Calculated properties

- clean Ru(0001) surface, reaction [C4H9S]* + AlEt3 → Et* + [C4H9S]AlEt2 (AlEt3 = triethylaluminium) at a full inhibitor layer of butanethiol (bound by BuSH → C4H9S* + ½ H2; 5.7 per nm²), less one molecule per cell,, A = 1.57 nm², P = 10 Pa: transition-state theory on optB88-vdW//r2SCAN+rVV10 (remark: not checked against measurements; no saddle was found; the products lie above the transition state; with estimated vibrations) log10 of net reaction events per site per second at 150 °C, disregarding competing reactions -11.1, log10 of net reaction events per site per second at 250 °C, disregarding competing reactions -8.2, log10 of net reaction events per site per second at 350 °C, disregarding competing reactions -6.3
- clean W(110) surface, reaction MoO2(acac)2 → MoO(acac)2* + O* (MoO2(acac)2 = bis(acetylacetonato)dioxomolybdenum) at a full inhibitor layer of aniline (bound by aniline → C6H6N* + ½ H2; 2.7 per nm²), A = 1.48 nm², P = 10 Pa: transition-state theory on optB88-vdW//r2SCAN+rVV10 (remark: not checked against measurements; a higher saddle may lie on the way; from a constrained structure, not a true saddle; the product can fall back, so it assumes a further step that takes 1 s; with estimated vibrations) log10 of net reaction events per site per second at 150 °C, disregarding competing reactions -0.5, log10 of net reaction events per site per second at 250 °C, disregarding competing reactions -0.5, log10 of net reaction events per site per second at 350 °C, disregarding competing reactions -0.5
- aminated monoclinic HfO2(001), with 3.8 bridging NH2 and 3.8 bridging OH per nm², reaction N-H* + Hf(NMe2)4 → N-Hf(NMe2)3* + HNMe2 (Hf(NMe2)4 = tetrakis(dimethylamido)hafnium), 1.06 nm² cell, gas at 10 Pa: transition-state theory on optB88-vdW//r2SCAN+rVV10 (remark: r2SCAN+rVV10 missed its lab check on sticking probabilities; crowded by its periodic images; the slab has a lower form; with estimated vibrations) log10 of net reaction events per site per second at 150 °C, disregarding competing reactions 2.3, log10 of net reaction events per site per second at 250 °C, disregarding competing reactions 0.7, log10 of net reaction events per site per second at 350 °C, disregarding competing reactions -0.4, log10 of net reaction events per site per second at 450 °C, disregarding competing reactions -1.1
- clean Cu(111) surface, reaction [C6H6N]* + Cu(hfac)2 → hfac* + [C6H6N]Cu(hfac) (Cu(hfac)2 = bis(hexafluoroacetylacetonato)copper) at a full inhibitor layer of aniline (bound by aniline → C6H6N* + ½ H2; 5.4 per nm²), less one molecule per cell,, A = 1.48 nm², P = 10 Pa: transition-state theory on r2SCAN+rVV10 (remark: not checked against measurements; a product has no bond to the surface, and might desorb; a surface atom is drawn up, over an unknown barrier; crowded by its periodic images; no saddle was found; the products lie above the transition state; with estimated vibrations) log10 of net reaction events per site per second at 150 °C, disregarding competing reactions -28.6, log10 of net reaction events per site per second at 250 °C, disregarding competing reactions -22.4, log10 of net reaction events per site per second at 350 °C, disregarding competing reactions -18.2
- methylated a-SiO₂ slab modeling SiOCH, bearing 2.8 Si-CH₃ groups and 1.4 OH groups per nm², reaction Ru(tmm)(CO)3 → Ru(tmm)(CO)2* + CO (Ru(tmm)(CO)3 = tricarbonyl(trimethylenemethane)ruthenium) at a full inhibitor layer of bis(dimethylamino)dimethylsilane (bound by SiMe2(NMe2)2 + H* → SiC4H12N* + C2H7N; 0.7 per nm²), A = 1.45 nm², P = 10 Pa: transition-state theory on HSE06-D3(BJ)//r2SCAN+rVV10 (remark: not checked against measurements; a spectator ligand has slipped on or left its metal; from a constrained structure, not a true saddle; one patch of a glass that a learned potential made; the constraint may raise the top; the slab may have a lower form; the true top may be higher; with estimated vibrations) log10 of net reaction events per site per second at 150 °C, disregarding competing reactions -23.5, log10 of net reaction events per site per second at 250 °C, disregarding competing reactions -19.1, log10 of net reaction events per site per second at 350 °C, disregarding competing reactions -16.1
- clean TiN(100), reaction C2H3O2* → C2H3O* + O* at a full inhibitor layer of acetic acid (bound by AcOH → C2H3O2* + ½ H2; 5.6 per nm²), lateral cell area: 1.78 nm²: transition-state theory on rev-vdW-DF2//r2SCAN+rVV10 (remark: r2SCAN+rVV10 missed its lab check on layers' densities and losses; faster ways of decomposing weren't searched; the product can fall back, so it assumes a further step that takes 1 s; the products may lie far above their lowest places; with estimated vibrations) log10 of net reaction events per site per second at 150 °C, disregarding competing reactions -23.8, log10 of net reaction events per site per second at 250 °C, disregarding competing reactions -19.3, log10 of net reaction events per site per second at 350 °C, disregarding competing reactions -16.2, log10 of net reaction events per site per second at 450 °C, disregarding competing reactions -14.0
- β-Si₃N₄(0001) terminated with 6.0 Cl/nm² and 6.0 NH/nm², reaction Cl* + HfCp(NMe2)3 → NMe2* + Hf(C5H5)Cl(NMe2)2 (HfCp(NMe2)3 = (cyclopentadienyl)tris(dimethylamido)hafnium), A = 1.50 nm², P = 10 Pa: transition-state theory on ωB97M-V//r2SCAN+rVV10 (remark: r2SCAN+rVV10 missed its lab check on sticking probabilities) log10 of net reaction events per site per second at 150 °C, disregarding competing reactions -30.4, log10 of net reaction events per site per second at 250 °C, disregarding competing reactions -25.8, log10 of net reaction events per site per second at 350 °C, disregarding competing reactions -22.7, log10 of net reaction events per site per second at 450 °C, disregarding competing reactions -20.4